Calculations on CCN adsorbed on Ru(0001) with r2SCAN+rVV10//rev-vdW-DF2 (remark: the same calculation in rev-vdW-DF2 missed its lab check) yield an energy of formation from CH4(g), NH3(g) and H2(g) of 3.92 eV.
With HSE06, we obtain for one excess H2O in molecular or dissociated (2 OH) form in a-InGaZnO (In/Ga/Zn = 3/1/2) (mean over sites beside voids, Fermi level at the conduction band minimum, against water vapour) (remark: a learned potential made the glass; not checked against measurements, and a related check on crystals missed; without dispersion) a formation energy (charge 0, as two hydroxyls) of -0.96 eV and a formation energy (charge 0, as a whole molecule) of -0.30 eV.
Calculations on CH2CHCH2 adsorbed on Si-terminated IrSi(011) (axes b < a < c) with rev-vdW-DF2 (remark: this method missed its lab check) yield a formation energy ΔEf with respect to gaseous CH4 and H2 of 1.86 eV.
With rev-vdW-DF2, we obtain for CH3C(CH)OH* on Si-terminated CoSi2(111) (remark: this method missed its lab check) an energy of formation from CH4(g), H2O(g) and H2(g) of 2.66 eV.
Calculations on interstitial O in amorphous In-Ga-Zn oxide (In:Ga:Zn = 10:1:1) (at a site where it rests at charge 0 as a peroxide ion, with O bonded to In at 2.13 Å, In at 2.20 Å, and O bonded to In at 2.14 Å, In at 2.29 Å, In at 2.47 Å, Fermi level at the conduction band minimum, against ½O2) with HISS (remark: a learned potential made the glass; not checked against measurements, and a related check on crystals missed; one site in one model) yield an energy of formation for charge state 0 of 0.95 eV and an energy of formation for charge state -2 of -1.35 eV.
With rev-vdW-DF2, we obtain for Nb(CH3O)3* on Si-terminated NbSi2(10-12) (remark: this method missed its lab check) a formation energy w.r.t. Nb(s) + CH4(g) + H2O(g) + H2(g) of -0.36 eV.
Calculations on CH3CHC(O)CCHC/Mo(110) with r2SCAN+rVV10//rev-vdW-DF2 (remark: the same calculation in rev-vdW-DF2 missed its lab check) yield an energy of formation from CH4(g), H2O(g) and H2(g) of 4.97 eV.
Calculations on CHCHCH* on the Ni-terminated δ-Ni2Si(100) surface (axes b < a < c) with RPBE//rev-vdW-DF2 (remark: the same calculation in rev-vdW-DF2 missed its lab check) yield a formation energy ΔEf with respect to gaseous CH4 and H2 of 4.17 eV.